Simulation summary

Within r2SCAN, the (110) surface of Cd2SnGeP4 [I-4, #82] is found to have a surface energy σ of 0.71 J m⁻².

The (112) surface of NaAg15Al16Se8S24 [P1, #1] was studied in r2SCAN, where its surface energy σ equals 0.52 J m⁻².

The (121) surface of IrZn4 [I4/m] was studied in r2SCAN, where its surface energy σ equals 1.16 J m⁻².

The (100) surface of Sr16Ni15IrO48 [P-1, #2] was studied in r2SCAN+U, where its surface energy σ equals 1.80 J m⁻².

Within r2SCAN, the (111) surface of MoZn3 [Pm-3m, #221] is found to have a surface energy σ of 2.04 J m⁻².

The (01-18) surface of GdB [R-3m, #166] was studied in r2SCAN+rVV10, where its surface energy σ equals 1.29 J m⁻².

Within r2SCAN, the (110) surface of Cu3PSe4 [Pmn21] is found to have a surface energy σ of 0.20 J m⁻².

The (0001) surface of Cu9Au5 [R-3m, #166] (another cut) was studied in r2SCAN, where its surface energy σ equals 0.99 J m⁻².

Within r2SCAN, the (001) surface of CaCu3Mn2Ru2O12 [C2/m] is found to have a surface energy σ of 1.48 J m⁻².

The (102) surface of TaBe8Sn7As16 [I-4, #82] was studied in r2SCAN, where its surface energy σ equals 0.80 J m⁻².

Within r2SCAN, the (010) surface of V5SiC2 [Cmcm, #63] is found to have a surface energy σ of 2.94 J m⁻².

Within r2SCAN, the (112) surface of Ti2AlSb3 [P-4m2, #115] is found to have a surface energy σ of 0.98 J m⁻².

Within LDA, the (101) surface of Ti2Si [I4/mcm] is found to have a surface energy σ of 2.46 J m⁻².

The (221) surface of SrNiO3 [Pm-3m] was studied in r2SCAN, where its surface energy σ equals 0.95 J m⁻².

The (114) surface of KPrMo2O8 [I-4, #82] was studied in r2SCAN, where its surface energy σ equals 0.61 J m⁻².

Within r2SCAN, the (111) surface of Sr7CaCr8O32 [P1, #1] (no spin) is found to have a surface energy σ of 0.36 J m⁻².

Within r2SCAN+rVV10, the (10-17) surface of CeThN2 [R-3m, #166] is found to have a surface energy σ of 1.50 J m⁻².

Within r2SCAN, the (101) surface of Ta2Si [I4/mcm, #140] is found to have a surface energy σ of 2.78 J m⁻².

Within r2SCAN+rVV10, the (111) surface of La2Y2O [P4/mmm, #123] is found to have a surface energy σ of 1.15 J m⁻².

Within r2SCAN, the (110) surface of Sc2CuGa3 [Pmm2, #25] is found to have a surface energy σ of 1.29 J m⁻².

The (11-20) surface of Bi6NpO12 [R-3, #148] was studied in r2SCAN, where its surface energy σ equals 0.27 J m⁻².

The (10-13) surface of Ni2Si3 [P63/mmc, #194] (no spin) was studied in r2SCAN, where its surface energy σ equals 1.59 J m⁻².

Within r2SCAN+rVV10, the (113) surface of Hg3InI4 [Cmcm] is found to have a surface energy σ of 0.21 J m⁻².

Within r2SCAN+rVV10, the (131) surface of CsLa2CuSe4 [Cmcm, #63] is found to have a surface energy σ of 0.58 J m⁻².

The (100) surface of Hf2Zn [I4/mmm, #139] was studied in r2SCAN, where its surface energy σ equals 2.12 J m⁻².

The (11-4) surface of Cu11In9 [P2/m, #10] was studied in r2SCAN, where its surface energy σ equals 0.99 J m⁻².

The (02-21) surface of Sr3PrMg8(PO4)8 [P3, #143] was studied in r2SCAN, where its surface energy σ equals 0.55 J m⁻².

The (101) surface of Tl24CdZn7Cl40 [I-4m2] was studied in r2SCAN, where its surface energy σ equals 0.17 J m⁻².

The (110) surface of K2Ti8O17 [C2/m, #12] was studied in r2SCAN+U, where its surface energy σ equals 0.80 J m⁻².

The (111) surface of SrGa2B2O7 [Cmcm] was studied in r2SCAN, where its surface energy σ equals 1.09 J m⁻².

Within r2SCAN+rVV10, the (11-22) surface of SnTe5 [P-3m1] is found to have a surface energy σ of 0.37 J m⁻².

Within r2SCAN, the (112) surface of ordered CdSe0.5S0.5 [P-4m2, #115] is found to have a surface energy σ of 0.40 J m⁻².